Task: estimate the RPBE//rev-vdW-DF2 result for the C$_{2}$H$_{2}$* + O* → CHC* + OH* step on the (10$\bar{1}$5) surface of Ru.
Answer: activation barrier with respect to the separately adsorbed reactants 1.64 eV

Task: estimate the RPBE//rev-vdW-DF2 result for the reaction Mo(acac)3* + O* → Mo(acac)2* + CH3C(O)2CHC(CH3)O* on Mo(110) (acac: acetylacetonate) (remark: a much lower path may exist; only an estimate, as no saddle converged).
Answer: activation barrier with respect to the separately adsorbed reactants 1.86 eV